With r2SCAN meta-GGA, we obtain for LaCo₅ (Cmmm) a net magnetic moment μ of 1.31 μB per atom. In the lab, LaCo5 (CaCu5 type, P6/mmm) shows a saturation moment per atom of 1.18 μB.
Calculations on Sr₄Bi₂O (P2₁/m) with HSE06+SOC yield an undoped Seebeck coefficient along the third-best conducting direction at 900 K of 48 μV K⁻¹.
With r2SCAN meta-GGA, we obtain for La2Pd3AuGe4 (P-4m2) a magnitude of the Au quadrupole coupling constant of 63.8 MHz and a maximum gold nuclear quadrupole resonance (NQR) frequency of 31.9 MHz.
With r2SCAN meta-GGA, we obtain for Pd₄Cu₄Au (I4/mmm) an electric field gradient asymmetry η at the palladium nucleus of 0.78.
Calculations on a disordered solid solution of Mo₀.₃₇₅Hf₀.₆₂₅O₂ (P2₁/c) with r2SCAN meta-GGA yield a net spin magnetization of 0.00 μB per atom.
Calculations on ThNBr (P4/nmm) with GW (G0W0 from r2SCAN) yield a computed E_g of 3.87 eV.
With r2SCAN meta-GGA, we obtain for Sc₄IrGa₃ (Pmm2) an EFG V_zz (Ir) of 20.9 ×10²¹ V/m², an electric field gradient asymmetry η at the iridium nucleus of 0.26, a magnitude of the Ir quadrupole coupling constant of 413 MHz and a maximum iridium nuclear quadrupole resonance (NQR) frequency of 209 MHz.
Calculations on Bi4Te5S (Cm) with r2SCAN+SOC (remark: The undoped crystal's own electrons and holes change the coefficient by 10 μV/K or more up to 10¹⁹ per cm³ at 300 K, up to 10²⁰ at 600 K and up to 10²⁰ at 900 K, and the second set's often at heavier doping and lower temperature too. Those values hang on the gap, and on giving electrons and holes the same relaxation time. r2SCAN usually makes a gap too narrow. HSE06 gives these bands a gap of 0.04 eV) yield a S (undoped, highest-σ direction, 600 K) of -17 μV K⁻¹, a S (undoped, highest-σ direction, 900 K) of -16 μV K⁻¹, an undoped Seebeck coefficient along the second-best conducting direction at 600 K of -28 μV K⁻¹ and an undoped Seebeck coefficient along the second-best conducting direction at 900 K of -26 μV K⁻¹.
Calculations on iridium-193 Mössbauer spectra of SrIrGa₂ (R3̄m) with r2SCAN meta-GGA yield an iridium quadrupole splitting Δ of 2.06 mm/s, an EFG V_zz (Ir) of 13.3 ×10²¹ V/m² and an electric field gradient asymmetry η at the iridium nucleus of 0.00.
Calculations on Sr2Ir3AuSn4 (P-4m2) with r2SCAN meta-GGA yield an energy of the lowest-lying plasmon of 12.63 eV and a spectral width of the indefinite-permittivity range of 0.00 eV.
With r2SCAN shifted to the HSE06 gap+SOC, we obtain for PbAtBr₂ (C2/m) an absorption coefficient at 589 nm from direct transitions of 5.7 per μm and an ideal solar cell efficiency for a 0.5 μm thick absorber with direct absorption only of 26.4 %.
Calculations on the scandium vacancy in La₂ScAlO₆ (P2₁/c) with HSE06 hybrid DFT yield a (3+/2+) CTL above the VBM of 0.36 eV.
With r2SCAN meta-GGA, we obtain for LaOs₂Al₂B (P4/mmm) an EFG V_zz (Os) of -20.6 ×10²¹ V/m² and an electric field gradient asymmetry η at the osmium nucleus of 0.71.
Calculations on CeGaTe₂ (P2₁/m) with r2SCAN+rVV10 shifted to the HSE06 gap yield an absorption coefficient at 589 nm from direct transitions of 9.5 per μm.
With r2SCAN+rVV10, we obtain for Si(111) covered by YNbO₄(221̄) a work of separation W_sep of 1.66 J/m^2 and an interface dipole of -1.52 eV.
With r2SCAN+SOC, we obtain for La₂CoN (Immm) a magnetocrystalline anisotropy energy per unit volume of 0.22 MJ/m³ and an E_MAE of 0.13 meV per magnetic atom.